First-principles data

crystal & system & method & remark & result \\
\hline
MoO(OH)I₂(a) → MoOI₂(a) + OH(a) on the molybdenum (111) surface & - & rev-vdW-DF2 & this method missed its lab check; the barrier may be far too high, as the path may not begin at the reactant's lowest pose; only an estimate, as no saddle converged & activation barrier from the adsorbed reactant 0.99 eV \\
reaction Ru(dmbd)(CO)3* → Ru(CH3C(CH2)C(CH2)CH2)(CO)3* + H* on Ru(10-15) & dmbd: 2,3-dimethylbutadiene & optB88-vdW//rev-vdW-DF2 & the same calculation in rev-vdW-DF2 missed its lab check; it probably has a faster way to split; only an estimate, as no saddle converged & activation barrier from the adsorbed reactant 0.60 eV; energy of the transition state relative to the gas-phase reactant -3.24 eV \\